First-principles data

Within PBEsol, Sc6Sn2O (Fm-3m) is found to have an isotropic Poisson ratio (VRH) of 0.322, a longitudinal sound velocity v<sub>l</sub> (polycrystalline) of 5.189 km/s, a shear sound speed (polycrystalline) of 2.659 km/s and a Debye temperature from elastic constants of 330.6 K.